Computed values

α-cristobalite SiO₂(101) slab with single (Q3) silanols at a coverage of 4.9 nm⁻², O atom (in C4H12NOSi; bonded to H and Si; accepting an H bond from O, donating an H bond to O) of the adsorbed product of the step O-SiH2(NEt2)* + N2O → O-SiH(NEt2)(OH)* + N2 (earlier: SiH2(NEt2)2 binds at O-H and loses NEt2 as HNEt2), adsorbed at a surface density of 0.61 × 10¹⁴ per cm² | HSE06 ΔSCF on r2SCAN+rVV10 geometries (remark: its lab check passed, but had no case like this; the product may have lower forms) | BE(O 1s) relative to E_vac of the surface prior to adsorption (single-line experimental calibration): 538.20 eV | O 1s binding energy shift relative to the substrate peak: 0.25 eV
bare Si(100) slab with p(2×2) dimer buckling, O atom (in C5O5W; bonded to C; O-C 1.15 Å; one of 3 alike) of reacted W(CO)6 (split into C5O5W (on Si) and CO (on Si)), adsorbed at a surface density of 0.85 × 10¹⁴ per cm² | PBEsol ΔSCF on r2SCAN+rVV10 geometries (remark: its lab check passed, but had no case like this; other products may be lower) | BE(O 1s) relative to E_vac of the surface prior to adsorption (single-line experimental calibration): 538.15 eV
bare monoclinic-phase ZrO₂ (1̄11) substrate, surface O atom (bonded to 3 Zr; 0.4 Å below the surface's top heavy atom; one of 6 alike) | HSE06 ΔSCF on r2SCAN+rVV10 geometries (remark: its lab check passed, but had no case like this) | O 1s binding energy (referenced to the vacuum level, calibrated to one measured line): 534.89 eV | O 1s binding energy shift relative to the substrate peak: -0.29 eV
amorphous Al₂O₃ with a surface OH density of 7.2 nm⁻², surface O atom (bonded to H and Al, and to Ge of the adsorbate; 0.1 Å below the adsorbate-free surface's top heavy atom) beside intact adsorbed GeCl4, adsorbed at a surface density of 0.90 × 10¹⁴ per cm² | r2SCAN ΔSCF on r2SCAN+rVV10 geometries (remark: its lab check passed, but had no case like this; one small patch, and a learned potential made the glass; the surface is metastable, as it has a lower form; a bond of the surface opens) | BE(O 1s) relative to E_vac of the surface prior to adsorption (single-line experimental calibration): 537.67 eV | O 1s binding energy shift relative to the substrate peak: 1.64 eV | O 1s CLS in the initial-state approximation, relative to the substrate peak: 1.34 eV | final-state term of ΔEB(O 1s) relative to the substrate peak: 0.30 eV
amorphous InGaZnO₄ with a surface OH density of 6.9 nm⁻², surface O atom (bonded to H and In, and to Al of the adsorbate; 0.2 Å above the adsorbate-free surface's top heavy atom) beside intact adsorbed AlMe2Cl, adsorbed at a surface density of 0.86 × 10¹⁴ per cm² | HSE06 ΔSCF on r2SCAN+rVV10 geometries (remark: its lab check passed, but had no case like this; one small patch, and a learned potential made the glass; the surface is metastable, as it has a lower form; a bond of the surface opens) | BE(O 1s) relative to E_vac of the surface prior to adsorption (single-line experimental calibration): 537.37 eV | O 1s binding energy shift relative to the substrate peak: 2.84 eV
hydroxylated w-ZnO(0001) with a bridging OH coverage of 5.6 nm⁻², O atom (in ClMoO2; bonded to Mo, and to Zn of the surface) of the adsorbed product of the step O-H* + MoO2Cl2 → O-MoO2Cl* + HCl, adsorbed at a surface density of 0.92 × 10¹⁴ per cm² | PBEsol ΔSCF on r2SCAN+rVV10 geometries (remark: its lab check passed, but had no case like this; the slab has an unscreened polarization field; the slab's own field lowers the top's lines by roughly 0.2 eV against the substrate's; the product may have lower forms; less sure, as electrons probably drifted into a level that the hole pulls down) | BE(O 1s) relative to E_vac of the surface prior to adsorption (single-line experimental calibration): 533.72 eV | O 1s binding energy shift relative to the substrate peak: 0.19 eV
bare NiAl(110) surface, O atom (in CO; bonded to C) of reacted Cr(CO)6 (split into C5CrO5 (on Al and Ni) and CO (on Ni)), adsorbed at a surface density of 1.08 × 10¹⁴ per cm² | RPBE ΔSCF on r2SCAN+rVV10 geometries (remark: its lab check passed, but had no case like this; other products may be lower) | O 1s XPS peak position on a Fermi-referenced binding-energy scale calibrated with one measured line: 532.27 eV
Al₂SiO₅/GaN(0001) stack, mean line of the regular O atoms inside the amorphous Al2SiO5 in a stack | HSE06 ΔSCF (remark: one small model of the interface) | binding energy Eb of oxygen 1s electrons from the top of the GaN valence band, anchored to one experimental line: 529.59 eV
bare RuAl(110) surface, O atom (in C10H9Co2O4; bonded to C, and to Ru of the surface) of reacted dicobalt hexacarbonyl tert-butylacetylene (split into C10H9Co2O4 (on Al and Ru), 2 × CO (on Ru) and H (on Ru)), adsorbed at a surface density of 1.00 × 10¹⁴ per cm² | r2SCAN ΔSCF on r2SCAN+rVV10 geometries (remark: its lab check passed, but had no case like this; other products may be lower) | O 1s XPS peak position on a Fermi-referenced binding-energy scale calibrated with one measured line: 530.91 eV
fully oxygen-covered TiN(111), with the O adatoms extending the N sublattice and a third of them carrying H, surface O atom (bonded to 3 Ti; accepting an H bond from F; 0.1 Å below the adsorbate-free surface's top heavy atom) beside reacted ClF3 (split into Cl (on Ti), 2 × F (on Ti) and HF (with H from the slab, with no bond to the surface)), adsorbed at a surface density of 1.08 × 10¹⁴ per cm² | RPBE ΔSCF on r2SCAN+rVV10 geometries (remark: its lab check passed, but had no case like this; an idealized termination; other products may be lower) | O 1s XPS peak position on a Fermi-referenced binding-energy scale calibrated with one measured line: 530.07 eV
amorphous HfO₂ with a surface OH density of 6.7 nm⁻², O atom (bonded to H and C, and to Hf of the surface; donating an H bond to O) of intact adsorbed BuOH, adsorbed at a surface density of 0.84 × 10¹⁴ per cm² | HSE06 ΔSCF on r2SCAN+rVV10 geometries (remark: its lab check passed, but had no case like this; one small patch, and a learned potential made the glass) | BE(O 1s) relative to E_vac of the surface prior to adsorption (single-line experimental calibration): 537.51 eV | O 1s binding energy shift relative to the substrate peak: 3.16 eV
bare (110)-oriented molybdenum surface, O atom (bonded to 3 Mo of the surface) of reacted CO2 (split into O (on Mo) and CO (on Mo)), adsorbed at a surface density of 0.89 × 10¹⁴ per cm² | PBEsol ΔSCF on r2SCAN+rVV10 geometries (remark: other products may be lower) | O 1s XPS peak position on a Fermi-referenced binding-energy scale calibrated with one measured line: 530.54 eV